Relaxed structures from a DFT study of an adatom of Al on free-standing monolayer SnSe (puckered)

They can include metastable forms and reference structures, such as a clean host or a free molecule. Learned potentials proposed many of the starting structures, and made any amorphous part.

A slab (AlSe50Sn50, charge +2, net moment 1 μB), relaxed in r2SCAN+rVV10:
101
Lattice="20.8404 0 0 0 22.4615 0 0 0 19" pbc="T T F"
Sn 0.044 4.601 7.541
Sn 16.629 4.601 7.541
Sn 16.693 0.061 7.629
Sn 20.82 0.061 7.627
Sn 4.186 4.498 7.608
Sn 8.336 4.503 7.632
Sn 12.486 4.499 7.608
Sn 0.019 9.035 7.551
Sn 4.199 9.008 7.592
Sn 8.336 8.965 7.621
Sn 12.474 9.008 7.593
Sn 16.653 9.035 7.551
Sn 0.019 13.463 7.58
Sn 4.205 13.478 7.624
Sn 12.468 13.479 7.624
Sn 16.654 13.463 7.581
Sn 0.044 17.899 7.586
Sn 16.629 17.899 7.587
Sn 8.336 0.007 7.653
Sn 4.171 0.067 7.671
Sn 12.502 0.067 7.672
Sn 8.337 13.499 7.655
Sn 4.184 18.013 7.668
Sn 8.337 18.021 7.679
Sn 12.489 18.014 7.668
Se 18.756 20.586 7.715
Se 18.757 2.778 7.833
Se 18.756 7.174 7.823
Se 6.254 2.638 7.939
Se 10.419 2.639 7.94
Se 6.248 7.098 7.903
Se 10.425 7.098 7.903
Se 2.109 7.155 7.867
Se 14.563 7.154 7.868
Se 2.117 11.617 7.876
Se 6.282 11.611 7.931
Se 10.391 11.611 7.931
Se 14.556 11.617 7.877
Se 18.756 11.611 7.858
Se 2.115 16.092 7.925
Se 14.558 16.093 7.926
Se 18.756 16.092 7.878
Se 2.038 20.679 7.926
Se 14.635 20.68 7.927
Se 2.057 2.655 7.954
Se 14.616 2.655 7.954
Se 6.248 16.157 7.954
Se 10.426 16.158 7.955
Se 6.229 20.635 7.968
Se 10.444 20.635 7.968
Se 16.683 4.989 10.224
Se 20.831 4.989 10.224
Se 0.007 9.382 10.231
Se 16.665 9.382 10.231
Sn 18.757 19.88 10.241
Se 8.336 0.395 10.331
Se 16.748 0.568 10.329
Se 20.766 0.567 10.327
Se 4.141 4.891 10.291
Se 8.336 4.896 10.313
Se 12.532 4.891 10.291
Se 8.336 9.321 10.308
Se 4.171 9.368 10.276
Se 12.501 9.367 10.277
Se 0.008 13.821 10.261
Se 4.191 13.84 10.308
Se 12.482 13.84 10.308
Se 16.664 13.822 10.261
Se 8.336 13.89 10.334
Se 0.017 18.318 10.297
Se 16.656 18.318 10.297
Se 4.122 18.419 10.341
Se 12.551 18.419 10.342
Se 4.137 0.466 10.355
Se 12.535 0.466 10.355
Se 8.336 18.384 10.359
Sn 18.757 2.88 10.492
Sn 2.134 6.871 10.537
Sn 14.539 6.871 10.538
Sn 18.757 6.933 10.501
Sn 2.095 11.252 10.55
Sn 14.577 11.252 10.55
Sn 18.756 11.253 10.532
Sn 6.289 2.272 10.615
Sn 10.383 2.273 10.615
Sn 2.248 2.518 10.629
Sn 14.424 2.518 10.63
Sn 6.284 6.773 10.575
Sn 10.388 6.773 10.576
Sn 6.265 11.217 10.596
Sn 10.407 11.217 10.597
Sn 2.112 15.657 10.59
Sn 6.26 15.744 10.62
Sn 10.413 15.744 10.62
Sn 14.561 15.657 10.59
Sn 18.757 15.652 10.553
Sn 6.253 20.244 10.638
Sn 10.419 20.244 10.638
Sn 2.109 20.322 10.589
Sn 14.564 20.322 10.589
Al 18.757 22.276 11.459

A slab (AlSe50Sn50, net moment 1 μB), relaxed in r2SCAN+rVV10:
101
Lattice="20.8404 0 0 0 22.4615 0 0 0 19" pbc="T T F"
Sn 20.838 0.048 7.174
Sn 4.205 4.55 7.308
Sn 16.622 4.558 7.301
Sn 20.833 4.581 7.326
Sn 4.202 9.023 7.303
Sn 8.371 9.02 7.32
Sn 12.461 9.021 7.319
Sn 16.632 9.02 7.3
Sn 20.838 9.026 7.285
Sn 4.197 13.497 7.298
Sn 8.347 13.534 7.336
Sn 12.494 13.53 7.336
Sn 16.642 13.496 7.299
Sn 20.838 13.479 7.293
Sn 0.004 17.919 7.294
Sn 8.313 0.029 7.404
Sn 12.513 0.035 7.396
Sn 4.13 0.066 7.408
Sn 16.696 0.081 7.392
Sn 8.337 4.499 7.369
Sn 12.493 4.5 7.368
Sn 4.173 17.995 7.387
Sn 8.334 18.042 7.375
Sn 12.507 18.05 7.377
Sn 16.672 18.005 7.379
Se 2.098 11.627 7.539
Se 18.736 11.625 7.54
Se 6.239 2.629 7.636
Se 10.415 2.618 7.636
Se 14.593 2.629 7.633
Se 2.1 2.727 7.61
Se 18.727 2.733 7.603
Se 10.416 7.108 7.597
Se 2.099 7.167 7.552
Se 6.283 7.152 7.58
Se 14.55 7.151 7.578
Se 18.737 7.166 7.552
Se 6.285 11.637 7.561
Se 10.424 11.65 7.587
Se 14.555 11.636 7.565
Se 2.1 16.086 7.557
Se 6.251 16.142 7.583
Se 18.736 16.095 7.564
Se 10.423 16.188 7.611
Se 14.597 16.157 7.596
Se 10.415 20.624 7.65
Se 14.631 20.648 7.642
Se 1.985 20.666 7.588
Se 18.841 20.666 7.553
Se 6.199 20.639 7.651
Se 20.829 0.684 9.862
Se 4.176 4.946 9.975
Se 8.33 4.892 10.03
Se 12.503 4.892 10.028
Se 16.655 4.949 9.968
Se 20.837 4.97 9.987
Se 4.184 9.405 9.967
Se 8.349 9.4 9.985
Se 12.485 9.399 9.985
Se 16.652 9.4 9.964
Se 20.838 9.395 9.95
Se 4.179 13.85 9.967
Se 16.657 13.849 9.967
Se 20.837 13.827 9.962
Se 8.333 13.912 9.998
Se 12.51 13.915 10.001
Se 0.001 18.207 9.98
Se 8.306 18.388 10.048
Se 12.534 18.399 10.049
Se 4.092 0.422 10.075
Se 8.315 0.399 10.071
Se 12.518 0.4 10.064
Se 16.743 0.421 10.06
Se 4.122 18.331 10.065
Se 16.735 18.384 10.059
Sn 2.09 6.839 10.223
Sn 6.277 6.801 10.248
Sn 14.554 6.801 10.246
Sn 18.74 6.837 10.223
Sn 2.089 11.27 10.209
Sn 6.265 11.278 10.231
Sn 14.571 11.267 10.234
Sn 18.747 11.268 10.21
Sn 2.083 15.704 10.227
Sn 18.76 15.699 10.233
Sn 1.946 20.196 10.231
Sn 18.887 20.178 10.183
Sn 6.222 2.264 10.305
Sn 10.413 2.262 10.304
Sn 14.613 2.263 10.302
Sn 2.168 2.47 10.284
Sn 18.665 2.471 10.281
Sn 10.417 6.757 10.268
Sn 10.414 11.276 10.255
Sn 6.211 15.78 10.252
Sn 10.415 15.766 10.272
Sn 14.615 15.762 10.259
Sn 6.2 20.23 10.31
Sn 10.415 20.24 10.312
Sn 14.623 20.265 10.303
Al 20.786 21.608 11.826

A slab (AlSe50Sn50, net moment 1 μB), relaxed in r2SCAN+rVV10:
101
Lattice="20.8404 0 0 0 22.4615 0 0 0 19" pbc="T T F"
Sn 16.623 0.175 7.32
Se 18.644 20.821 7.344
Sn 20.81 0.06 7.409
Sn 12.501 0.05 7.537
Sn 0.031 4.586 7.521
Sn 16.641 4.592 7.485
Sn 16.677 17.917 7.548
Sn 8.303 0.032 7.612
Sn 4.16 4.526 7.618
Sn 8.295 4.518 7.598
Sn 12.454 4.576 7.569
Sn 8.321 9.021 7.636
Sn 12.475 9.009 7.589
Sn 0.02 9.074 7.621
Sn 16.672 9.059 7.591
Sn 12.497 13.503 7.636
Sn 12.505 18.037 7.606
Se 18.769 2.739 7.676
Sn 4.183 9.066 7.653
Sn 4.2 13.519 7.713
Sn 8.357 13.495 7.657
Sn 16.677 13.508 7.656
Sn 0.022 13.557 7.723
Sn 4.157 17.958 7.713
Sn 8.324 18.012 7.67
Se 14.61 20.678 7.745
Sn 4.076 22.435 7.676
Se 10.389 2.677 7.831
Se 14.566 2.73 7.825
Se 10.415 7.116 7.848
Se 14.59 7.176 7.819
Se 18.768 7.196 7.823
Se 6.216 2.634 7.867
Se 2.072 2.682 7.884
Se 2.102 7.196 7.869
Se 6.23 7.164 7.895
Se 6.314 11.604 7.896
Se 10.434 11.63 7.91
Se 14.573 11.635 7.876
Se 2.094 11.667 7.949
Se 18.772 11.662 7.914
Se 14.577 16.127 7.865
Se 10.428 16.17 7.902
Se 6.217 20.634 7.924
Se 10.42 20.646 7.86
Se 2.131 16.064 8.023
Se 6.267 16.127 7.971
Se 18.754 16.073 7.974
Sn 20.826 17.997 8.015
Se 1.982 20.575 7.976
Sn 18.906 19.959 9.933
Se 16.751 0.495 10.033
Se 20.701 0.477 10.106
Se 12.534 0.464 10.204
Se 12.511 4.901 10.243
Se 16.681 4.932 10.162
Se 20.827 4.94 10.2
Se 16.683 18.438 10.193
Se 4.112 0.433 10.329
Se 8.335 0.43 10.274
Se 4.14 4.895 10.291
Se 8.314 4.893 10.269
Se 8.366 9.339 10.3
Se 12.51 9.34 10.263
Se 4.173 9.406 10.329
Se 16.666 9.391 10.265
Se 20.836 9.397 10.296
Se 16.625 13.835 10.327
Se 8.402 13.879 10.33
Se 12.515 13.908 10.303
Se 8.36 18.424 10.33
Se 12.562 18.459 10.261
Sn 18.741 2.55 10.375
Se 4.304 13.735 10.377
Se 20.826 13.887 10.408
Se 4.197 18.395 10.38
Sn 14.632 20.364 10.422
Sn 2.052 2.32 10.543
Sn 6.232 2.28 10.534
Sn 10.418 2.303 10.494
Sn 14.572 2.371 10.484
Sn 2.087 6.802 10.524
Sn 10.384 6.786 10.516
Sn 14.564 6.792 10.481
Sn 18.749 6.822 10.483
Sn 14.575 11.242 10.539
Sn 14.582 15.754 10.537
Sn 10.448 20.291 10.532
Sn 6.249 6.766 10.555
Sn 10.417 11.194 10.571
Sn 2.094 11.266 10.605
Sn 6.235 11.31 10.573
Sn 18.748 11.259 10.571
Sn 6.285 15.674 10.629
Sn 18.718 15.699 10.641
Sn 10.444 15.784 10.564
Sn 6.275 20.275 10.592
Sn 2.087 15.76 10.698
Se 0.238 18.035 10.722
Sn 2.097 20.173 10.66
Al 18.663 22.149 11.68

A slab (AlSe50Sn50, net moment 1 μB), relaxed in r2SCAN+rVV10:
101
Lattice="20.8404 0 0 0 22.4615 0 0 0 19" pbc="T T F"
Sn 20.829 0.047 7.308
Sn 16.705 0.051 7.305
Sn 0.049 4.565 7.34
Sn 16.643 4.563 7.333
Sn 16.656 17.936 7.347
Sn 8.329 0.048 7.445
Sn 4.172 0.062 7.433
Sn 12.503 0.052 7.419
Sn 4.183 4.521 7.427
Sn 8.329 4.52 7.444
Sn 12.478 4.517 7.411
Sn 0.038 9.029 7.36
Sn 4.218 9.024 7.411
Sn 8.322 9.004 7.436
Sn 12.45 9.016 7.397
Sn 16.657 9.023 7.35
Sn 0.04 13.482 7.367
Sn 4.217 13.513 7.416
Sn 8.324 13.54 7.443
Sn 12.457 13.501 7.399
Sn 16.657 13.477 7.358
Sn 0.046 17.943 7.352
Sn 4.19 18.041 7.432
Sn 8.329 18.041 7.444
Sn 12.481 18.028 7.417
Se 18.761 20.624 7.44
Se 18.761 2.718 7.538
Se 2.115 7.143 7.634
Se 14.562 7.154 7.614
Se 18.764 7.164 7.587
Se 2.127 11.614 7.632
Se 14.557 11.623 7.617
Se 18.764 11.626 7.599
Se 2.114 16.106 7.643
Se 14.571 16.12 7.636
Se 18.767 16.095 7.592
Se 2.056 20.637 7.626
Se 14.629 20.651 7.615
Se 2.072 2.636 7.687
Se 6.247 2.619 7.688
Se 10.422 2.622 7.681
Se 14.601 2.653 7.666
Se 6.26 7.087 7.681
Se 10.408 7.095 7.671
Se 6.278 11.609 7.684
Se 10.394 11.621 7.676
Se 6.254 16.141 7.686
Se 10.419 16.146 7.677
Se 6.242 20.621 7.693
Se 10.43 20.627 7.686
Se 16.767 0.449 10.004
Se 20.736 0.451 10.002
Se 16.689 4.922 10.01
Se 20.817 4.919 10.016
Se 16.673 9.376 10.021
Se 20.838 9.381 10.028
Se 0.004 13.839 10.035
Se 16.669 13.838 10.028
Se 16.697 18.341 10.031
Se 20.822 18.336 10.036
Sn 18.756 20.08 10.043
Se 4.117 0.414 10.106
Se 8.341 0.404 10.114
Se 12.562 0.409 10.092
Se 4.136 4.88 10.096
Se 8.343 4.869 10.115
Se 12.54 4.874 10.083
Se 4.171 9.371 10.082
Se 8.343 9.359 10.106
Se 12.512 9.366 10.069
Se 4.173 13.873 10.086
Se 8.345 13.904 10.112
Se 12.509 13.866 10.07
Se 4.121 18.413 10.097
Se 8.343 18.392 10.113
Se 12.558 18.405 10.082
Sn 18.725 2.648 10.217
Sn 10.444 2.265 10.346
Sn 14.584 2.377 10.332
Sn 6.251 6.734 10.347
Sn 10.434 6.748 10.336
Sn 2.08 6.812 10.297
Sn 14.572 6.84 10.278
Sn 18.747 6.874 10.255
Sn 6.259 11.23 10.349
Sn 10.429 11.239 10.338
Sn 2.077 11.26 10.299
Sn 14.597 11.277 10.284
Sn 18.748 11.283 10.268
Sn 2.079 15.718 10.308
Sn 14.589 15.728 10.298
Sn 18.754 15.724 10.263
Sn 6.254 15.758 10.349
Sn 10.442 15.768 10.34
Sn 2.049 20.31 10.292
Sn 14.618 20.326 10.281
Sn 2.063 2.341 10.352
Sn 6.245 2.26 10.353
Sn 6.241 20.248 10.358
Sn 10.451 20.254 10.35
Al 18.749 22.36 11.695

A slab (AlSe50Sn50, charge +1), relaxed in r2SCAN+rVV10:
101
Lattice="20.8404 0 0 0 22.4615 0 0 0 19" pbc="T T F"
Sn 16.696 0.057 7.288
Sn 20.816 0.06 7.291
Sn 0.032 4.573 7.304
Sn 16.638 4.571 7.304
Sn 16.658 9.03 7.35
Sn 0.018 17.946 7.35
Sn 16.655 17.946 7.35
Sn 4.162 0.048 7.387
Sn 8.336 0.026 7.401
Sn 12.51 0.046 7.386
Sn 4.175 4.511 7.383
Sn 8.337 4.511 7.399
Sn 12.498 4.51 7.382
Sn 0.013 9.029 7.35
Sn 4.192 9.013 7.389
Sn 8.336 8.991 7.412
Sn 12.479 9.014 7.388
Sn 0.012 13.481 7.368
Sn 4.187 13.496 7.404
Sn 8.335 13.512 7.43
Sn 12.484 13.497 7.404
Sn 16.66 13.483 7.368
Sn 4.171 18.016 7.408
Sn 8.335 18.016 7.419
Sn 12.499 18.016 7.408
Se 18.755 2.728 7.518
Se 18.756 20.636 7.451
Se 2.102 7.156 7.633
Se 14.569 7.158 7.633
Se 18.756 7.163 7.6
Se 14.567 11.627 7.649
Se 18.756 11.627 7.631
Se 18.757 16.105 7.628
Se 2.046 20.662 7.63
Se 14.625 20.659 7.628
Se 6.249 2.645 7.667
Se 10.423 2.645 7.668
Se 2.068 2.657 7.671
Se 14.603 2.656 7.672
Se 6.256 7.121 7.671
Se 10.416 7.122 7.671
Se 2.105 11.626 7.651
Se 6.267 11.634 7.691
Se 10.403 11.635 7.69
Se 2.095 16.123 7.669
Se 14.576 16.124 7.666
Se 6.245 16.155 7.691
Se 10.425 16.154 7.69
Se 6.238 20.636 7.681
Se 10.433 20.636 7.681
Se 16.773 0.489 9.985
Se 20.738 0.491 9.988
Se 16.683 4.933 9.983
Se 20.827 4.932 9.985
Se 0 9.386 10.023
Se 16.671 9.386 10.022
Se 0.004 13.857 10.039
Se 16.668 13.859 10.04
Se 16.687 18.376 10.035
Se 20.825 18.377 10.035
Se 4.131 0.429 10.064
Se 8.336 0.409 10.073
Se 12.541 0.427 10.063
Se 4.147 4.885 10.058
Se 8.337 4.878 10.076
Se 12.525 4.886 10.056
Se 4.169 9.374 10.065
Se 8.336 9.363 10.088
Se 12.502 9.376 10.064
Se 4.171 13.877 10.078
Se 8.335 13.904 10.102
Se 12.5 13.878 10.078
Se 4.126 18.424 10.075
Se 8.335 18.395 10.091
Se 12.545 18.423 10.076
Sn 18.756 20.091 10.055
Sn 18.756 2.636 10.199
Sn 2.105 2.347 10.34
Sn 6.257 2.272 10.335
Sn 10.416 2.271 10.336
Sn 14.567 2.343 10.342
Sn 6.259 6.747 10.337
Sn 10.414 6.747 10.338
Sn 2.107 6.801 10.298
Sn 14.564 6.803 10.298
Sn 18.754 6.84 10.269
Sn 2.087 11.249 10.32
Sn 14.584 11.251 10.318
Sn 18.756 11.254 10.302
Sn 2.093 15.712 10.335
Sn 14.578 15.715 10.332
Sn 18.756 15.707 10.302
Sn 2.08 20.313 10.298
Sn 14.591 20.312 10.297
Sn 6.258 11.235 10.356
Sn 10.413 11.236 10.355
Sn 6.252 15.762 10.357
Sn 10.419 15.763 10.355
Sn 6.246 20.258 10.35
Sn 10.425 20.257 10.35
Al 18.753 22.396 11.712

A slab (AlSe50Sn50, charge +1), relaxed in r2SCAN+rVV10:
101
Lattice="20.8404 0 0 0 22.4615 0 0 0 19" pbc="T T F"
Sn -0.001 0.038 7.174
Sn -0.001 17.923 7.231
Sn 8.343 0.033 7.341
Sn 12.497 0.032 7.34
Sn 4.189 0.09 7.328
Sn 16.651 0.09 7.326
Sn 4.189 4.542 7.311
Sn 16.651 4.542 7.31
Sn 0 4.565 7.33
Sn 0 9.01 7.325
Sn 4.182 9.012 7.34
Sn 16.658 9.012 7.34
Sn 0 13.468 7.322
Sn 4.18 13.483 7.34
Sn 16.659 13.482 7.34
Sn 8.341 4.517 7.356
Sn 12.499 4.518 7.355
Sn 8.347 9.005 7.359
Sn 12.492 9.005 7.359
Sn 8.341 13.512 7.372
Sn 12.498 13.511 7.371
Sn 4.172 17.996 7.359
Sn 8.337 18.02 7.364
Sn 12.503 18.02 7.364
Sn 16.668 17.995 7.359
Se 2.044 20.675 7.48
Se 18.796 20.675 7.48
Se 6.248 2.646 7.618
Se 10.42 2.647 7.619
Se 14.592 2.647 7.618
Se 2.091 2.692 7.604
Se 18.748 2.691 7.604
Se 2.094 7.148 7.6
Se 6.266 7.142 7.617
Se 10.42 7.124 7.627
Se 14.573 7.143 7.617
Se 18.747 7.148 7.6
Se 2.092 11.621 7.601
Se 6.273 11.634 7.626
Se 14.567 11.632 7.626
Se 18.748 11.62 7.601
Se 10.42 11.653 7.642
Se 2.099 16.112 7.591
Se 18.74 16.111 7.591
Se 6.237 16.156 7.637
Se 10.42 16.159 7.638
Se 14.603 16.156 7.638
Se 6.235 20.647 7.611
Se 10.42 20.623 7.63
Se 14.606 20.647 7.61
Se -0.001 0.585 9.888
Se 0 18.352 9.898
Se 4.129 0.406 10.007
Se 8.332 0.406 10.016
Se 12.508 0.405 10.015
Se 16.71 0.407 10.006
Se 0 4.919 9.998
Se 4.168 4.906 9.986
Se 8.332 4.88 10.029
Se 12.508 4.881 10.028
Se 16.672 4.906 9.986
Se 0 9.377 9.997
Se 4.175 9.384 10.012
Se 8.342 9.378 10.034
Se 12.497 9.378 10.034
Se 16.665 9.384 10.012
Se 0 13.857 9.992
Se 4.167 13.871 10.013
Se 8.334 13.908 10.046
Se 12.506 13.907 10.045
Se 16.673 13.87 10.013
Se 8.315 18.403 10.034
Se 12.524 18.404 10.034
Se 16.714 18.435 10.05
Se 4.126 18.435 10.05
Sn 2.08 20.205 10.102
Sn 18.761 20.202 10.101
Sn 6.259 2.268 10.286
Sn 10.42 2.279 10.286
Sn 14.581 2.268 10.286
Sn 2.194 2.418 10.271
Sn 18.645 2.418 10.27
Sn 10.42 6.748 10.296
Sn 2.085 6.791 10.27
Sn 6.27 6.769 10.284
Sn 14.57 6.769 10.284
Sn 18.754 6.791 10.27
Sn 2.087 11.242 10.274
Sn 6.256 11.246 10.294
Sn 10.42 11.242 10.309
Sn 14.584 11.245 10.294
Sn 18.753 11.243 10.274
Sn 2.075 15.712 10.263
Sn 6.25 15.737 10.301
Sn 14.589 15.736 10.302
Sn 18.764 15.712 10.264
Sn 10.42 15.779 10.306
Sn 6.274 20.308 10.282
Sn 10.42 20.25 10.302
Sn 14.566 20.309 10.282
Al 20.837 21.459 11.826

A slab (AlSe50Sn50, charge +2, net moment 1 μB), relaxed in HSE06:
101
Lattice="20.9809 0 0 0 22.5508 0 0 0 19" pbc="T T F"
Sn 0.042 4.648 7.544
Sn 16.742 4.648 7.544
Sn 0.017 9.092 7.546
Sn 16.766 9.092 7.546
Sn 8.392 0.032 7.638
Sn 4.215 4.541 7.596
Sn 8.392 4.547 7.617
Sn 12.57 4.541 7.596
Sn 8.392 9.026 7.604
Sn 4.226 9.07 7.58
Sn 12.558 9.07 7.58
Sn 0.018 13.535 7.568
Sn 16.766 13.535 7.568
Sn 4.231 13.554 7.607
Sn 8.392 13.579 7.635
Sn 12.553 13.555 7.607
Sn 0.041 17.987 7.569
Sn 16.744 17.987 7.569
Sn 4.197 0.095 7.664
Sn 12.587 0.095 7.664
Sn 16.812 0.077 7.652
Sn 20.953 0.078 7.652
Sn 4.211 18.109 7.652
Sn 8.392 18.12 7.662
Sn 12.573 18.11 7.652
Se 18.883 20.681 7.69
Se 18.883 2.816 7.763
Se 6.292 7.149 7.818
Se 10.493 7.149 7.818
Se 2.126 7.205 7.786
Se 14.658 7.205 7.786
Se 18.882 7.221 7.755
Se 2.131 11.683 7.796
Se 6.325 11.683 7.846
Se 10.459 11.683 7.846
Se 14.653 11.684 7.796
Se 18.882 11.676 7.781
Se 2.125 16.178 7.847
Se 14.659 16.179 7.848
Se 18.883 16.173 7.805
Se 2.073 2.688 7.884
Se 6.296 2.669 7.858
Se 10.488 2.669 7.858
Se 14.711 2.688 7.884
Se 6.288 16.248 7.874
Se 10.496 16.249 7.874
Se 6.269 20.74 7.889
Se 10.515 20.74 7.889
Se 2.05 20.787 7.872
Se 14.735 20.786 7.872
Se 16.79 5.029 10.225
Se 20.974 5.029 10.225
Se 0.009 9.439 10.225
Se 16.774 9.439 10.225
Se 0.01 13.892 10.248
Se 16.774 13.892 10.248
Sn 18.883 19.945 10.202
Se 8.392 0.417 10.314
Se 4.171 0.493 10.345
Se 12.614 0.493 10.346
Se 4.169 4.927 10.28
Se 8.392 4.943 10.297
Se 12.616 4.926 10.28
Se 4.204 9.429 10.263
Se 8.392 9.378 10.291
Se 12.58 9.429 10.263
Se 4.218 13.918 10.291
Se 12.566 13.919 10.291
Se 8.392 13.972 10.312
Se 0.009 18.402 10.283
Se 16.775 18.402 10.283
Se 4.153 18.514 10.325
Se 8.392 18.481 10.341
Se 12.631 18.514 10.325
Se 16.879 0.583 10.351
Se 20.885 0.584 10.351
Sn 18.882 2.874 10.421
Sn 18.883 6.972 10.432
Sn 6.335 2.309 10.533
Sn 10.449 2.309 10.533
Sn 6.33 6.831 10.488
Sn 10.454 6.831 10.488
Sn 2.141 6.916 10.455
Sn 14.643 6.916 10.455
Sn 2.111 11.318 10.469
Sn 6.306 11.288 10.512
Sn 10.478 11.288 10.512
Sn 14.673 11.319 10.469
Sn 18.882 11.315 10.454
Sn 2.126 15.737 10.512
Sn 14.658 15.738 10.512
Sn 18.882 15.728 10.48
Sn 6.303 15.832 10.539
Sn 10.481 15.833 10.539
Sn 2.129 20.418 10.53
Sn 14.655 20.418 10.53
Sn 2.281 2.566 10.556
Sn 14.503 2.566 10.556
Sn 6.297 20.352 10.558
Sn 10.487 20.352 10.558
Al 18.882 22.319 11.456

A slab (AlSe50Sn50, charge +1), relaxed in HSE06:
101
Lattice="20.9809 0 0 0 22.5508 0 0 0 19" pbc="T T F"
Sn 0 0.03 7.186
Sn 0 18.018 7.223
Sn 8.399 0.043 7.309
Sn 12.582 0.043 7.309
Sn 4.216 0.096 7.31
Sn 16.764 0.096 7.309
Sn 8.398 4.546 7.319
Sn 12.583 4.546 7.319
Sn 0 4.593 7.312
Sn 4.215 4.571 7.288
Sn 16.765 4.571 7.287
Sn 12.578 9.05 7.322
Sn 0 9.058 7.299
Sn 4.208 9.059 7.31
Sn 8.403 9.05 7.322
Sn 16.773 9.058 7.31
Sn 0 13.534 7.295
Sn 4.207 13.547 7.31
Sn 16.774 13.547 7.31
Sn 8.398 13.571 7.333
Sn 12.583 13.57 7.333
Sn 4.201 18.07 7.322
Sn 8.394 18.099 7.33
Sn 12.587 18.099 7.329
Sn 16.78 18.07 7.322
Se 2.063 20.758 7.441
Se 18.917 20.758 7.441
Se 2.107 2.71 7.519
Se 6.291 2.666 7.52
Se 10.49 2.667 7.519
Se 14.69 2.666 7.52
Se 18.874 2.71 7.519
Se 2.106 7.185 7.508
Se 6.307 7.18 7.52
Se 10.49 7.163 7.527
Se 14.674 7.18 7.52
Se 18.875 7.185 7.508
Se 2.105 11.677 7.511
Se 6.313 11.689 7.53
Se 10.49 11.706 7.547
Se 14.668 11.689 7.53
Se 18.876 11.677 7.511
Se 2.11 16.188 7.505
Se 6.28 16.226 7.541
Se 10.49 16.231 7.539
Se 14.701 16.225 7.542
Se 18.871 16.188 7.505
Se 6.278 20.739 7.517
Se 10.49 20.714 7.527
Se 14.703 20.739 7.517
Se 0 0.584 9.891
Se 0 18.437 9.893
Se 4.17 0.423 9.984
Se 8.389 0.416 9.983
Se 12.591 0.416 9.983
Se 16.81 0.423 9.984
Se 0 4.95 9.979
Se 4.198 4.934 9.963
Se 8.39 4.912 9.991
Se 12.591 4.912 9.991
Se 16.783 4.934 9.963
Se 0 9.423 9.97
Se 4.204 9.431 9.981
Se 8.398 9.424 9.995
Se 12.583 9.424 9.995
Se 16.777 9.431 9.981
Se 0 13.922 9.965
Se 4.197 13.934 9.981
Se 16.784 13.934 9.981
Se 8.391 13.971 10.004
Se 12.59 13.971 10.004
Se 4.163 18.51 10.011
Se 8.375 18.485 9.997
Se 12.606 18.485 9.997
Se 16.817 18.51 10.011
Sn 2.112 20.276 10.057
Sn 18.869 20.275 10.057
Sn 6.308 2.295 10.188
Sn 10.49 2.299 10.186
Sn 14.673 2.294 10.188
Sn 2.214 2.433 10.181
Sn 18.766 2.433 10.181
Sn 2.1 6.83 10.177
Sn 6.315 6.808 10.185
Sn 10.491 6.788 10.196
Sn 14.666 6.808 10.186
Sn 18.881 6.83 10.177
Sn 2.102 11.297 10.181
Sn 6.299 11.301 10.197
Sn 10.49 11.293 10.212
Sn 14.682 11.3 10.197
Sn 18.879 11.297 10.181
Sn 2.092 15.783 10.175
Sn 6.295 15.806 10.205
Sn 10.491 15.849 10.205
Sn 14.686 15.805 10.206
Sn 18.889 15.783 10.175
Sn 10.49 20.343 10.199
Sn 6.32 20.396 10.186
Sn 14.66 20.396 10.186
Al 0 21.496 11.814

A slab (AlSe50Sn50, net moment 1 μB), relaxed in HSE06:
101
Lattice="20.9809 0 0 0 22.5508 0 0 0 19" pbc="T T F"
Sn -0.002 0.04 7.176
Sn 8.397 4.521 7.347
Sn 12.58 4.523 7.344
Sn 4.237 4.571 7.297
Sn 16.738 4.579 7.289
Sn 20.978 4.6 7.317
Sn 0.001 9.06 7.269
Sn 4.231 9.059 7.288
Sn 8.431 9.06 7.304
Sn 12.548 9.062 7.302
Sn 16.749 9.057 7.283
Sn 0.001 13.528 7.275
Sn 4.229 13.549 7.282
Sn 16.757 13.547 7.279
Sn 8.405 13.589 7.321
Sn 12.581 13.584 7.318
Sn 0.007 17.979 7.256
Sn 8.374 0.031 7.383
Sn 12.597 0.036 7.376
Sn 4.166 0.066 7.39
Sn 16.806 0.079 7.373
Sn 4.206 18.061 7.364
Sn 8.393 18.111 7.357
Sn 12.594 18.119 7.359
Sn 16.785 18.069 7.355
Se 10.489 2.632 7.547
Se 14.692 2.64 7.546
Se 2.119 2.737 7.535
Se 18.855 2.743 7.53
Se 10.489 7.139 7.511
Se 2.116 7.193 7.472
Se 6.33 7.181 7.493
Se 14.65 7.181 7.49
Se 18.867 7.192 7.468
Se 2.117 11.67 7.455
Se 6.33 11.683 7.478
Se 10.496 11.695 7.504
Se 14.656 11.681 7.477
Se 18.865 11.669 7.454
Se 2.118 16.145 7.467
Se 6.294 16.201 7.503
Se 10.495 16.249 7.527
Se 14.698 16.215 7.513
Se 18.867 16.153 7.472
Se 2.005 20.748 7.536
Se 18.967 20.746 7.5
Se 6.287 2.641 7.552
Se 6.249 20.721 7.566
Se 10.489 20.702 7.563
Se 14.728 20.729 7.553
Se 20.973 0.675 9.856
Se 0 9.43 9.934
Se 16.767 9.437 9.947
Se 0 13.878 9.941
Se 4.21 13.902 9.95
Se 16.772 13.901 9.947
Se 0.002 18.272 9.941
Se 8.377 0.401 10.048
Se 12.603 0.402 10.042
Se 16.846 0.425 10.037
Se 8.391 4.915 10.007
Se 12.59 4.915 10.004
Se -0.002 4.99 9.976
Se 4.21 4.966 9.963
Se 16.767 4.97 9.955
Se 4.215 9.441 9.951
Se 8.409 9.438 9.969
Se 12.572 9.438 9.967
Se 8.391 13.967 9.982
Se 12.599 13.97 9.983
Se 4.148 18.407 10.041
Se 8.366 18.458 10.028
Se 12.621 18.471 10.028
Se 16.854 18.456 10.033
Se 4.134 0.427 10.052
Sn 2.108 6.865 10.142
Sn 18.869 6.865 10.139
Sn 2.105 11.314 10.124
Sn 6.31 11.322 10.147
Sn 14.672 11.314 10.146
Sn 18.877 11.313 10.123
Sn 2.101 15.767 10.137
Sn 18.887 15.76 10.141
Sn 19.017 20.24 10.12
Sn 6.273 2.278 10.221
Sn 10.487 2.274 10.214
Sn 14.708 2.278 10.214
Sn 2.193 2.475 10.203
Sn 18.788 2.475 10.2
Sn 6.325 6.83 10.159
Sn 10.491 6.787 10.18
Sn 14.654 6.832 10.156
Sn 10.487 11.323 10.171
Sn 6.253 15.843 10.171
Sn 10.488 15.827 10.187
Sn 14.718 15.825 10.175
Sn 1.957 20.258 10.168
Sn 6.247 20.311 10.224
Sn 10.489 20.321 10.225
Sn 14.724 20.346 10.214
Al 20.93 21.66 11.824
